Computed values

Formula  Case  Method  Remark  Result
amorphous Ga-Zn oxide (Ga:Zn = 1:5)  O atom (neighbours Ga at 1.84 Å (which has 4 O), Zn at 1.88 Å (4 O), Zn at 1.91 Å (4 O)), defect-free, quenched sample 4, 1 eV broadening, energy scale calibrated to ZnO's measured peak  LAK with a full core hole on r2SCAN geometries  such values missed their lab check; a learned potential made the glass  onset of the O K-edge absorption (where the cross-section reaches 0.25 Mb) 532.09 eV; centroid of the O K-edge absorption (over 528 to 548 eV) 538.62 eV; peak energy of the O K-edge absorption (the only peak) 536.6 eV
amorphous InGaZnO4 of low density (4.75 g/cm³)  O atom (neighbours Ga at 2.01 Å (which has 4 O), Zn at 2.05 Å (4 O), Zn at 2.06 Å (4 O), In at 2.23 Å (6 O); 2.28 Å from the defect) at an O vacancy (charge +2; the missing O was bonded to 2 Ga and 2 Zn; nearest metals Ga at 1.7 Å, Zn at 2.1 Å, Ga at 2.5 Å, Zn at 2.7 Å and Ga at 3.1 Å), 1 eV broadening, energy scale calibrated to ZnO's measured peak  r2SCAN with a full core hole  such values missed their lab check; a learned potential made the glass; includes a lasting rearrangement of the glass  onset of the O K-edge absorption (where the cross-section reaches 0.25 Mb) 531.86 eV; centroid of the O K-edge absorption (over 528 to 548 eV) 538.07 eV; peak energy of the O K-edge absorption (1st of 2 peaks) 533.1 eV; peak energy of the O K-edge absorption (2nd of 2 peaks) 536.0 eV
amorphous oxide with a metal composition of In:Ga:Zn = 2:1:1  random O atom, pristine structure  r2SCAN with half a core hole  such values missed their lab check; a learned potential made the glass  onset of the O K-edge absorption (where the cross-section reaches 0.25 Mb, with 1 eV broadening, calibrated to ZnO's measured peak, mean over the 5 sites where it's bonded to 1 In, 1 Ga and 1 Zn) 531.63 eV; centroid of the O K-edge absorption (over 528 to 548 eV, with 1 eV broadening, calibrated to ZnO's measured peak, mean over 64 sites) 538.66 eV; centroid of the O K-edge absorption (over 528 to 548 eV, with 1 eV broadening, calibrated to ZnO's measured peak, lowest of 64 sites) 538.00 eV; centroid of the O K-edge absorption (over 528 to 548 eV, with 1 eV broadening, calibrated to ZnO's measured peak, highest of 64 sites) 539.37 eV; scatter (1σ) of the centroid of the O K-edge absorption (over 64 sites) 0.30 eV; centroid of the O K-edge absorption (over 528 to 548 eV, with 1 eV broadening, calibrated to ZnO's measured peak, mean over the 7 sites where it's bonded to 2 In and 1 Ga) 538.88 eV
a-Ga-Zn-O (cation ratio Ga:Zn = 1:2)  O atom (neighbours Zn at 1.86 Å (which has 2 O), Zn at 1.90 Å (4 O), Zn at 2.05 Å (4 O), Zn at 2.10 Å (4 O); 2.67 Å from the defect) at an O vacancy (charge 0; the missing O was bonded to 1 Ga and 3 Zn; nearest metals Zn at 1.4 Å, Ga at 1.7 Å, Zn at 2.5 Å, Zn at 2.7 Å and Zn at 2.8 Å), 1 eV broadening, energies calibrated against the measured ZnO peak  r2SCAN with half a core hole  such values missed their lab check; a learned potential made the glass  onset of the O K-edge absorption (where the cross-section reaches 0.25 Mb) 531.74 eV; centroid of the O K-edge absorption (over 528 to 548 eV) 538.89 eV; peak energy of the O K-edge absorption (1st of 2 peaks) 534.6 eV; peak energy of the O K-edge absorption (2nd of 2 peaks) 536.7 eV
a-In-Ga-O (cation ratio In:Ga = 2:1)  O atom (neighbours Ga at 1.84 Å (which has 4 O), Ga at 2.05 Å (5 O), In at 2.21 Å (6 O), In at 2.43 Å (6 O); 2.68 Å from the defect) at an O vacancy (charge 0; the missing O was bonded to 1 In and 2 Ga; nearest metals Ga at 1.5 Å, In at 2.1 Å, Ga at 2.1 Å, In at 3.0 Å and In at 3.5 Å), 1 eV broadening, energies calibrated against the measured ZnO peak  r2SCAN with half a core hole  such values missed their lab check; a learned potential made the glass  onset of the O K-edge absorption (where the cross-section reaches 0.25 Mb) 532.14 eV; centroid of the O K-edge absorption (over 528 to 548 eV) 538.58 eV; peak energy of the O K-edge absorption (1st of 2 peaks) 534.6 eV; peak energy of the O K-edge absorption (2nd of 2 peaks) 540.8 eV
amorphous oxide with a metal composition of In:Ga:Zn = 3:1:1  O atom (neighbours Zn at 2.01 Å (which has 4 O), In at 2.12 Å (5 O), In at 2.15 Å (5 O), In at 2.18 Å (5 O)), defect-free, melt-quenched sample 6, broadened by 1 eV, energy scale aligned to the experimental peak of ZnO  r2SCAN with a full core hole  such values missed their lab check; a learned potential made the glass  onset of the O K-edge absorption (where the cross-section reaches 0.25 Mb) 532.11 eV; centroid of the O K-edge absorption (over 528 to 548 eV) 538.42 eV; peak energy of the O K-edge absorption (1st of 2 peaks) 534.1 eV; peak energy of the O K-edge absorption (2nd of 2 peaks) 538.7 eV
a-In-Ga-O (cation ratio In:Ga = 3:1)  O atom (neighbours In at 2.19 Å (which has 6 O), In at 2.23 Å (6 O), In at 2.29 Å (6 O), In at 2.36 Å (6 O)), defect-free, melt-quenched sample 6, broadened by 1 eV, energy scale aligned to the experimental peak of ZnO  r2SCAN with a full core hole  such values missed their lab check; a learned potential made the glass  onset of the O K-edge absorption (where the cross-section reaches 0.25 Mb) 531.11 eV; centroid of the O K-edge absorption (over 528 to 548 eV) 538.05 eV; peak energy of the O K-edge absorption (1st of 4 peaks) 532.5 eV; peak energy of the O K-edge absorption (2nd of 4 peaks) 538.7 eV; peak energy of the O K-edge absorption (3rd of 4 peaks) 542.4 eV; peak energy of the O K-edge absorption (4th of 4 peaks) 545.1 eV
amorphous In-Zn oxide (In:Zn = 1:2)  O atom (of a hydroxyl; neighbours In at 2.15 Å (which has 6 O), In at 2.16 Å (5 O); H at 1.005 Å; 1.01 Å from the defect) at interstitial H (charge +1; as a hydroxyl; nearest metals Zn at 2.2 Å, In at 2.5 Å, In at 2.7 Å, Zn at 2.8 Å and Zn at 2.9 Å), 1 eV broadening, energy scale calibrated to ZnO's measured peak  LAK with a full core hole on r2SCAN geometries  such values missed their lab check; a learned potential made the glass  onset of the O K-edge absorption (where the cross-section reaches 0.25 Mb) 532.93 eV; centroid of the O K-edge absorption (over 528 to 548 eV) 539.44 eV; peak energy of the O K-edge absorption (1st of 2 peaks) 536.0 eV; peak energy of the O K-edge absorption (2nd of 2 peaks) 539.2 eV